Computed values

Q: What does RPBE+D3 give for Al-site Si (Si$_\text{Al}$) (next to 4 Ag and 8 Al) in AgAl$_3$ (P4/mmm) (8.33% Si doping, -1% biaxial strain in the (001) plane)?
A: The density of electronic states g(E) within roughly 0.4 eV on either side of the Fermi level is 0.373 states/eV per atom.

Task: estimate the vdW-DF-cx result for Zn4SnSiO8 (F-43m).
Answer: E$_{form}$ -1.81 eV atom⁻¹

Q: What does PET-OMat-S (machine-learned potential) give for Al$_2$Ga$_4$P$_3$As$_3$ (P1)?
A: The Hill shear modulus is 42.90 GPa, the Young's modulus (Voigt–Reuss–Hill average) is 106.5 GPa, the highest zone-center phonon frequency of the computed cell is 408.5 cm^-1, the ν$_H$ is 0.241, the Vickers hardness predicted by an empirical model is 6.478 GPa and the longitudinal sound speed in the polycrystalline material is 5.577 km s⁻¹.

Task: estimate the DFT (PBEsol) result for a neutral vacant Pb site (Va$_\text{Pb}$) (next to 3 C) in a sheet of Pb$_3$Si$_2$C$_3$ (32 atoms per supercell, pure elements as reference) (remark: doubtful: it includes the strain energy of another functional's geometry).
Answer: E$_{form}$ 1.17 eV

Q: What does PW91 give for Zr$_3$WCoRuSi$_3$ (Pm)?
A: The E$_{form}$ is -0.78 eV atom⁻¹.

Task: estimate the DFT (PBEsol) result for a neutral Na interstitial in NaLaNi4Si2 (P-6m2) (32-atom cell, from the pure elements).
Answer: E$_{form}$ 0.16 eV

Q: What does HSE06+D3(BJ) give for the (11-20) surface of InGaPAs (P3m1) (8.1 Å film)?
A: The VBM depth below vacuum is 5.59 eV.

Q: What does DFT (PBE) give for NbCo$_2$Al (P4/mmm)?
A: The density of electronic states g(E) within roughly 0.4 eV on either side of the Fermi level is 0.786 states/eV per atom.